According to HSE06 hybrid DFT, oxygen vacancy near the Al2O3/Al0.25Ga0.75N(0001) interface (1.1 Å inside the a-Al2O3 layer, measured from interface 2 with the N-face (000-1) of Al0.25Ga0.75N, site bonded to 3 Al atoms) (remark: one site in one model; a nearby site is lower; a lower state of another sort isn't counted; the defect moves or rebonds away from this site; a lower structure may be missing; this method missed its lab check; includes rebonding) has a mass-weighted displacement ΔQ between the charge states (+2/0) of 16.5 amu^½ Å.
According to r2SCAN meta-GGA, Sr2Pt2Cd in Immm (r2SCAN structure, axes a < b < c) has a ballistic conductance per area (across the (111) plane) of 0.504 ×10¹⁵ S/m².
According to ωB97M-V//ωB97X-D3(BJ), gas-phase fragmentation of the Ti(SiH3)4⁻ anion to Ti(SiH3)3⁻ and neutral SiH3 (remark: not checked against measurements; unsure, as CCSD(T) disagrees) has a dissociation energy at 0 K of 1.96 eV.
According to ωB97M-V/SMD//B3LYP-D4, the aqueous cleavage of the Sb-O bond of Sb(OH)2-OSb(OH)2 (a cluster model of the native oxide of a III-V compound of Sb) by OH⁻ (1 M etchant, 3 more waters treated explicitly, associative channel, distinct from the lowest-lying path found) (remark: this method missed its lab check) has a Gibbs energy barrier at 25 °C (largest rise from the reactants or any minimum reached first) of 31.7 kJ/mol.
According to ωB97M-V//PBE0-D3(BJ), the gas-phase reaction TaCl4Br → TaCl4 + Br has a bond dissociation enthalpy at 298 K of 262.2 kJ/mol, a Gibbs energy of reaction at 298 K and 1 bar of 221 kJ/mol, a Gibbs energy of reaction at 500 K and 1 bar of 192 kJ/mol and a Gibbs energy of reaction at 700 K and 1 bar of 165 kJ/mol.
According to transition-state theory on rev-vdW-DF2//r2SCAN+rVV10, the reaction [C2H5O]* + Ru(tmm)(CO)3 → [C2H5O]Ru(tmm)(CO)2* + CO (Ru(tmm)(CO)3 = tricarbonyl(trimethylenemethane)ruthenium) at a full inhibitor layer of ethanol (bound by EtOH + OH* → C2H5O* + H2O; 5.4 per nm²) on amorphous Al2O3 with 7.2 OH per nm² (1.11 nm² cell, gas at 10 Pa) (remark: not checked against measurements; one patch of a glass that a learned potential made; the slab has a lower form; with estimated vibrations) has a log10 of the net rate per site in s⁻¹, ignoring competing reactions (150 °C) of -22.2, a log10 of the net rate per site in s⁻¹, ignoring competing reactions (250 °C) of -18.3 and a log10 of the net rate per site in s⁻¹, ignoring competing reactions (350 °C) of -15.6.
According to ωB97M-V without VV10//ωB97X-D3(BJ), gaseous AlHBr (name: bromohydridoaluminium) (remark: not checked against measurements) has a mean static electronic polarizability of 8.82 Å³.
According to HSE06 hybrid DFT, an O vacancy near the interface of amorphous HfO2 on amorphous In2O3 (4.2 Å into the amorphous In2O3 from interface 2, at a site bonded to 4 In, Fermi level at the VBM of amorphous In2O3, against O2 molecules) (remark: one site in one model; not converged with the cell's size; not checked against measurements) has a formation energy (charge 0) of 3.24 eV.
At the PBEsol ΔSCF on r2SCAN+rVV10 geometries level, an O atom (bonded to C, and to 3 W of the surface) of intact adsorbed acetone on clean W(110) (adsorbate coverage of 0.88 per nm²) (remark: not checked against measurements) shows a core-level O 1s binding-energy shift (relative to O bonded to C in gaseous acetone, after adding the adsorbate-free surface's work function) of -0.89 eV.
At the r2SCAN+rVV10 level, an F atom (in F5W; bonded to W; accepting an H bond from O; one of 4 alike) of the adsorbed product of the step O-H* + WF6 → O-WF5* + HF on amorphous InGaZnO4 with a surface OH density of 6.9 nm⁻² (adsorbate coverage of 0.86 per nm²) (remark: one small patch, and a learned potential made the glass; the surface is metastable, as it has a lower form; the product may have lower forms) shows a bond length F-W of 1.91 Å, a hydrogen-bond length from H to its acceptor (accepted from O) of 1.98 Å and a height above the adsorbate-free surface's top heavy atom of 0.5 Å.
According to ωB97M-V//ωB97X-D3(BJ), the gas-phase dissociative ionization e⁻ + Si(NMe2)2(OMe) → Si(NMe2)(OMe) + NMe2⁺ + 2 e⁻ (remark: not checked against measurements; a ground state's spin is unsure; the ion is taken intact, though it has a lower isomer) has a thermochemical threshold energy at 0 K of 10.55 eV.
According to harmonic transition-state theory on rev-vdW-DF2, the step H2O* + I* → HI* + OH* on the Al-terminated (001) facet of the θ phase of CuAl2 (remark: this method missed its lab check on barriers) has a log10 of the forward rate constant in s⁻¹ (200 °C, per site at unit coverages) of 6.2, a log10 of the forward rate constant in s⁻¹ (300 °C, per site at unit coverages) of 7.3, a log10 of the forward rate constant in s⁻¹ (400 °C, per site at unit coverages) of 8.0 and a log10 of the backward rate constant in s⁻¹ (300 °C, per site at unit coverages) of 10.4.